Simulation summary

Compound & Space group & System & Theory & Remark & Result \\
\hline
an O vacancy in amorphous In-Ga-Zn oxide (In:Ga:Zn = 1:3:6) & - & mean over 4 sites with 2 Ga + 1 Zn around the O site & HSE06 & a learned potential made the glass; not checked against measurements; the RPA puts such levels lower in energy; some of its traps are shallow in r2SCAN, and may ionise in a larger cell & (2+/0) CTL below the CBM 0.26 eV; Ec − E(+2/0), both charge states taken after any downhill hop 0.17 eV; (+2/0) level depth below EC, both charge states fixed at one site 0.33 eV \\
cubic gallium arsenide & - & Ru-on-Ga substitution (Ru_Ga), defect charge of +1 & r²SCAN & such values missed their lab check; one k-point can split like atoms by about 0.3 eV & initial-state As 3d core-level binding-energy shift relative to the perfect crystal, averaged over 4 atoms 2.4 Å from the defect center 0.47 eV \\
CH3CFCF3 + F⁻ channel of DEA to gaseous CF3CF2CH3 & - & parent molecule: 1,1,1,2,2-pentafluoropropane & ωB97M-V//ωB97X-D3(BJ) & not checked against measurements & minimum energy thermochemically required for the reaction at 0 K 1.76 eV \\
scandium-doped Hf0.5Zr0.5O2, monoclinic P21/c polymorph, 6.25% cation-site substitution, 1.56% of O sites vacant as compensation & - & no applied stress, one SQS realization with cell contents Hf15Zr15Sc2O63 & HSE06 & - & direction-averaged clamped-strain static permittivity 17.9; smallest principal component of the clamped static dielectric tensor 15.3; intermediate principal static dielectric constant at constant strain 18.5; greatest principal value of the static relative permittivity tensor at zero strain change 19.8 \\
reaction Rh(hfac)(CO)2(g) + 1/2 Si2H6(g) → Rh(s) + SiH3OC(CF3)(CHC(CF3)(O))(g) + 2 CO(g) & - & hfac: hexafluoroacetylacetonate & r2SCAN+rVV10//rev-vdW-DF2 & this method missed its lab check, putting depositions too far uphill & ΔEel for the reaction 0.97 eV; ΔrG at 200 °C, pi = 1 bar for every gas -0.19 eV; ΔrG at 300 °C, pi = 1 bar for every gas -0.42 eV; ΔrG at 400 °C, pi = 1 bar for every gas -0.64 eV \\
silicon carbide (SiC) & #216 & (111) coherent twin boundary, rotational twin, 2% biaxial compressive strain in-plane, periodic images 36 Å apart & HSE06 on r2SCAN geometries & not checked against measurements & calculated band gap of the perfect crystal 2.103 eV \\
bare Ru(0001) surface & - & recoil ejection of Ru from the surface, kick along the outward normal to the Ru atom, which has 9 Ru-Ru bonds to the surface and is outermost, 0.76 nm² cell at 0 K & r²SCAN & this method missed its lab check on differences between elements' cohesive energies & energy cost of removing a neutral ruthenium atom with all atomic positions fixed 8.07 eV \\
oxygen vacancy in TiN(001)/a-SiO2/TiN(001) stack with 1.7 extra O atoms per nm² & - & interface 1, a-SiO2 side, 3.9 Å from the electrode's surface plane, site bonded to 2 Si, 8.6×10¹³ /cm² & HSE06 & one site in one model & number of electrons transferred from the defect to the electrode (Bader) 0.02; shortest Si···Si distance across the vacancy site 2.45 angstrom \\
aluminum nitride (AlN) & #186 & iron on the aluminum sublattice at a threading edge dislocation with b = 1/3⟨11-20⟩, Burgers vector 1/3⟨11-20⟩, line along [0001], glide plane (1-100), core structure: 4 ring, one defect per 10.0 Å of line & r²SCAN & - & dNN(Fe), bulk, q = 0 1.96 angstrom; Löwdin charge of Fe in the bulk, charge state 0 1.58 e; Hirshfeld magnetic moment of Fe in the bulk in charge state 0 3.89 μB; relaxation volume in the bulk, charge state 0 2.6 Å³ \\
an O vacancy near the interface of HfO2/SiO2 on Si(110) & - & 2.2 Å into the amorphous SiO2 from interface 2, the first interface of SiO2 with HfO2, at a site bonded to 1 Hf + 1 Si & HSE06 & one site in one model; one charge is only metastable; this method missed its lab check & Et − Ev (+1/0), Si -0.61 eV; E_CBM(Si) − ε(+1/0) 1.74 eV; (+1/0) charge transition level above the VBM of amorphous SiO2 3.02 eV; trap depth below the conduction band of amorphous SiO2, +1/0 transition 4.45 eV; (+1/0) charge transition level above the VBM of amorphous HfO2 2.24 eV; trap depth below the conduction band of amorphous HfO2, +1/0 transition 3.32 eV \\
monoclinic gallium oxide & - & Ga-site vacancy (V_Ga), 4-fold O-coordinated Ga site, mean distance 1.84 Å, total magnetic moment 1 μB for q = -2 and 0 μB for q = -3, metastable configuration for q = -2 & HSE06 & one charge is never the lowest (negative U); the carrier changes its orbital on the way; the host also self-traps holes; such barriers missed their lab check, and real ones can be far lower & ΔEb for h⁺ capture (Marcus), initial charge state -3 0.09 eV \\
the Σ57 (445)[1-10] symmetric tilt grain boundary in CsCl-type IrAl & - & - & RPBE & not checked against measurements & EGB 1.412 J m⁻² \\
Si0.5Ge0.5(100)-(2×1), with one H on each dimer atom & - & etch step (*GeH)(*Si)2SiF + HF(g) + H2O(g) → (*GeH)(*Si)SiF2 + *SiH + H2O(g) (HF breaking the Si-Si back bond, with H2O as the proton's relay), at the Si that starts bonded to F at 1.62, Si at 2.35, Si at 2.36 and Ge at 2.46 Å, whose 2.36 Å bond breaks, 1.22 nm² cell & HSE06-D3(BJ)//r2SCAN+rVV10 with a ωB97M-V cluster correction & not checked against measurements; one random arrangement of the alloy & E_coads (both molecules before reaction, negative when bound) -0.82 eV; E_rxn (non-interacting products minus non-interacting reactants) -0.98 eV; ΔE (separated reactants → adsorbed products) -1.31 eV; desorption energy E_des of the volatile product 0.32 eV \\
SiH4 on the Si-terminated tetragonal MoSi2(112) surface at an initial O coverage of 12.1 atoms/nm² & - & surface cell area 1.24 nm² & rev-vdW-DF2 & the surface itself rearranges; the layer has a lower arrangement that the search missed; may include a further rebuilding of the surface & minimum bond length from adsorbed-species hydrogen to surface silicon 1.85 angstrom; longest Si–H bond in the adsorbed species 1.54 angstrom \\
a-GaZnO (Ga:Zn = 5:1) & - & H atom (neighbours Ga at 1.60 Å (which has 3 O), Zn at 1.84 Å (3 O); nearest O at 2.58 and 2.60 Å) at an O vacancy holding one H (charge +1; as H on metal; the missing O was bonded to 2 Ga and 2 Zn; nearest metals Ga at 1.9 Å, Zn at 2.0 Å, Zn at 2.3 Å, Ga at 2.4 Å and Ga at 3.2 Å) & LAK on r2SCAN geometries & such values missed their lab check, which had only other elements; a learned potential made the glass & electric quadrupole coupling constant C_Q of the ²H nucleus 0.090 MHz; electric field gradient asymmetry parameter 0.02 \\
zinc-blende ZnSe & - & B-on-Se substitution (B_Se) & DD-RSH-CAM & - & zero-phonon line for electron capture in charge state 0 1.69 eV; Franck–Condon shift for electron capture at charge 0 1.31 eV; mean phonon energy ħω for electron capture at q = 0 16 meV; Huang–Rhys factor (lower bound) for electron capture in the 0 charge state 79.8; classical NMP barrier (e⁻ capture, initial charge state 0) 0.03 eV \\
aqueous conversion of [Zn(C6H4O2)(H2O)4] (octahedral, singlet, ligand bound by 2 phenolic O) to [Zn(C6H5O2)(OH)(H2O)2] (trigonal bipyramidal, singlet, ligand bound by 1 phenolic O and 1 phenolic OH, protonated at coordinated phenolic O) & - & balanced by liquid water; ligand, in any protonation state: catecholate & PBE0-D3(BJ)/SMD//B3LYP-D4 with no outer waters & not checked against measurements & standard Gibbs free energy change at 25 °C 3.2 kJ/mol \\
tantalum carbide (TaC) & #225 & migration of the B interstitial & r2SCAN+rVV10 + harmonic transition-state theory on rescaled r2SCAN geometries and vibrations & not checked against measurements; most of the impurity would be trapped at vacancies, so a measured diffusivity would be lower & log10 diffusivity (m²/s, T = 100 °C) -24.7; log10 diffusivity (m²/s, T = 400 °C) -16.7; log10 diffusivity (m²/s, T = 800 °C) -13.1; activation energy for diffusion from the Arrhenius slope at 400 °C 1.32 eV; common logarithm of the diffusion frequency factor D₀ in m²/s at 400 °C -6.9 \\
SiO2(101) (α-cristobalite, 4.9 single silanols/nm²) & - & band of the umbrella of CH3 bonded to C (one mode per cell) at the reacting site after the step O-H* + Si(nPr)(OMe)3 → O-Si(nPr)(OMe)2* + MeOH, cell area 1.6 nm² & rev-vdW-DF2 & such values missed their lab check in r2SCAN+rVV10; the product may have lower forms & band position (harmonic approximation) 1361 cm⁻¹ \\
MoOBr4 & P-1 & - & r2SCAN+rVV10//rev-vdW-DF2 & not checked against measurements; has imaginary modes & harmonic enthalpy of formation at 298 K from solid Mo, O2 gas at 1 bar and Br2 gas at 1 bar -1.074 eV atom⁻¹ \\
3-atom W cluster on hydroxylated α-Al2O3(0001), with 15.3 bridging OH per nm² & - & non-reacted adsorption configuration & r2SCAN+rVV10 & this method missed its lab check; rests on an intact structure that is metastable against reacting with the surface; the flat form isn't level & energy of the heaped or upright form less the flat-lying form 0.07 eV \\
clean TiN(100) & - & RuO4 adsorbed on a full inhibitor layer of HCOOH (bound by HCOOH → CHO2* + ½ H2; 5.6 per nm²), less one molecule per cell,, 1.78 nm² supercell & r2SCAN+rVV10 & - & minimum interatomic distance between O of the adsorbed molecule and Ti of the substrate surface 1.76 angstrom; vertical position of the precursor's Ru atom relative to the topmost non-hydrogen atom of the unperturbed layer, positive above 0.8 angstrom; Bader net charge of the adsorbate -1.52 e \\
amorphous In2O3 & - & O atom (bonded to 3 In; 3.52 Å from the defect) at an O vacancy (charge 0; the missing O was bonded to 4 In; nearest metals In at 1.6 Å, In at 1.8 Å, In at 2.4 Å, In at 2.5 Å and In at 3.7 Å) & HSE06 on r2SCAN geometries & such values missed their lab check; a learned potential made the glass & ¹⁷O C_Q 4.47 MHz \\
silicon (Si) & #227 & ordered alloy formed by replacing 1 out of every 16 Si atoms with Ti, charge-neutral Si15Ti cell with F-43m symmetry, under [111] uniaxial tensile stress, remaining stresses zero & r²SCAN & not checked against measurements; earlier instabilities weren't tested & theoretical tensile strength, taken at the first true-stress peak 18.1 GPa; nominal tensile strain at the stress maximum 18.4 %; Δσ_ideal/σ_ideal(pure host) -15.3 % \\
β-ZrF4(100) slab & - & reaction Zr(hfac)3* + F* + Hhfac(g) → Zr(hfac)4* + HF(g) at a top Zr atom (originally bonded to 6 F), 1.54 nm² surface cell & ωB97M-V//r2SCAN+rVV10 & not checked against measurements; a state may be metastable; crowded by its periodic images & energy of reaction for ligand uptake 1.21 eV \\
a-Ta2O5 slab with 4.7 surface OH per nm² & - & reaction O-[C5H13O2Si]* + MoO2Cl2 → O-MoOCl2(O[C5H13O2Si])* at a full inhibitor layer of trimethoxy(propyl)silane (bound by Si(nPr)(OMe)3 + H* → SiC5H13O2* + CH4O; 1.6 per nm²), 10 Pa gas pressure, 1.27 nm² cell & transition-state theory on ωB97M-V//r2SCAN+rVV10 & not checked against measurements; one patch of a glass that a learned potential made; the product can fall back, so it assumes a further step that takes 1 s; the slab has a lower form; with estimated vibrations & log₁₀ of the net reaction rate per surface site (s⁻¹) at 250 °C, side reactions ignored -8.6; log₁₀ of the net reaction rate per surface site (s⁻¹) at 400 °C, side reactions ignored -9.8; log₁₀ of the net reaction rate per surface site (s⁻¹) at 550 °C, side reactions ignored -10.5 \\
β-Sr2GeN2 & - & r2SCAN-optimized geometry with lattice parameters a < b < c & LAK & its Fermi surface is small, so slight doping could change this greatly & ballistic conductance per unit area across the (001) plane 0.0187 ×10¹⁵ S/m²; ballistic conductance per unit area across the (100) plane 0.0360 ×10¹⁵ S/m²; ballistic conductance per unit area across the (010) plane 0.00861 ×10¹⁵ S/m²; ballistic conductance per unit area across the (110) plane 0.0328 ×10¹⁵ S/m²; ballistic conductance per unit area across the (101) plane 0.0340 ×10¹⁵ S/m²; ballistic conductance per unit area across the (011) plane 0.0149 ×10¹⁵ S/m² \\
a-GaZnO (Ga:Zn = 1:5) & - & O atom (bonded to 4 Zn at 1.91 to 2.02 Å) (the lower in coupling of 2 such), no defects, quench #2 & HSE06 on r2SCAN geometries & such values missed their lab check; a learned potential made the glass & ¹⁷O C_Q -1.93 MHz \\
a-HfO2 on a-Al2O3 & - & mean line of the regular Al atoms inside the amorphous Al2O3 in a stack & PBEsol ΔSCF on HSE06 geometries & one small model of the interface & Al 2p BE vs. amorphous HfO2 VBM (calibrated to one measured line) 72.93 eV \\
amorphous indium gallium zinc oxide with an atomic ratio of In:Ga:Zn = 5:1:6 & - & O atom (of a hydroxyl; neighbours In at 2.15 Å (which has 5 O), In at 2.20 Å (6 O), Zn at 2.27 Å (5 O); H at 0.973 Å; 0.97 Å from the defect) at interstitial H (charge +1; as a hydroxyl; nearest metals Zn at 2.3 Å, In at 2.4 Å, In at 2.5 Å, Zn at 2.6 Å and In at 3.0 Å) & r²SCAN & such values missed their lab check; a learned potential made the glass & ¹⁷O C_Q -5.26 MHz; electric field gradient asymmetry parameter 0.15 \\
SmScO3 in its perovskite form & - & Pnma phase, no external stress, a ≤ b ≤ c in pseudocubic notation & PBEsol & not checked against measurements & average cation–anion–cation bond angle between linked octahedra 143.0 degrees; maximum lattice angle deviation from 90° 2.7 degrees \\
tetragonal (P42/nmc) ZrO2 with Ba on 3.12% of the cation sites and Ta on 6.25% of the cation sites & - & stress-free, one quasi-random Zr29Ta2BaO64 cell & r2SCAN+rVV10 & - & V/N_cation 34.21 Å³ \\